DFT results

Compound & Symmetry & Method & Result \\
\hline
Ca3Gd4O9 & R3 & r²SCAN & largest spin moment within a sphere 6.83 μB \\
Ti$_2$BaP$_2$O & P4/mmm, no. 123 & r²SCAN & largest spin moment within a sphere 0.39 μB \\
Pd$_8$MnAs$_2$ & Cm, no. 8 & r²SCAN & largest spin moment within a sphere 4.24 μB \\
RhPdF$_6$ & R$\bar{3}$, no. 148 & r²SCAN & largest spin moment within a sphere 0.73 μB \\
Rh$_4$MnSr$_2$As$_3$ & P$\bar{4}$m2, no. 115 & r²SCAN & largest spin moment within a sphere 3.75 μB \\
Pt$_2$IrV$_3$ & P4/mmm, no. 123 & r²SCAN & largest spin moment within a sphere 1.01 μB \\
MgTi2O4 & I41/a & r2SCAN+U & largest spin moment within a sphere 0.66 μB; best other order less best altermagnet -2.3 meV per magnetic atom \\
UWB4 & Pbam & r²SCAN & largest spin moment within a sphere 1.56 μB; best other order less best altermagnet -38 meV per magnetic atom \\
Rb3Mn2Cl4F3 & Imm2 & r2SCAN+U & largest spin moment within a sphere 4.22 μB; best other order less best altermagnet -18 meV per magnetic atom \\
K$_2$Mn(SeO$_4$)$_2$·2H$_2$O & P$\bar{1}$, no. 2 & r2SCAN+U & largest spin moment within a sphere 4.27 μB \\
UPb$_2$Tl$_3$Se$_6$ & C2/m, no. 12 & r2SCAN+rVV10 & largest spin moment within a sphere 1.39 μB \\
Co$_2$U$_3$Si$_7$ & Cmmm, no. 65 & r²SCAN & largest spin moment within a sphere 2.16 μB \\